Calculated properties

| Formula | Symmetry | Theory | Result |
|---|---|---|---|
| Nb8Os | I4/mmm | r²SCAN | elongation of the equilibrium morphology 1; flatness of the equilibrium crystal shape 1.03; Wulff-averaged surface energy 2.505 J m⁻²; energy of formation for a particle 5 nanometres in size 0.205 eV atom⁻¹; particle sphericity from the Wulff construction 0.96 |
| Hf₃Zn₃N | Fd-3m | r²SCAN+rVV10 | shear modulus of elasticity 98 GPa; Young's modulus (Y) 243 GPa |
| Ni₂TaGa | Fm-3m | r²SCAN | shear modulus of elasticity 51 GPa; Young's modulus (Y) 142 GPa |
| Nd₂Ni₁₂P₇ | P-6 | r²SCAN | V/N 12.6 A^3/atom |